{"formula": "a single P adatom on Al(111)", "xc": "r²SCAN+rVV10", "nearest-neighbor Al distance at the saddle point of the minimum-barrier hop [Å]": 2.31, "height h at the TS of the most favorable hop, above the top atom of the clean surface [Å]": 1.53, "adatom spin moment magnitude (Hirshfeld) at the lowest-barrier hopping saddle point [μB]": 0.00}